Computed values

With PET-OMat-S (machine-learned potential), we obtain for BaO6SrZr2 (Amm2) (biaxial ε∥ = +1.5%, (010) plane) an energy relative to the unstrained cell of 5.649 meV/atom and a mean in-plane stress, positive in tension of 3.883 GPa.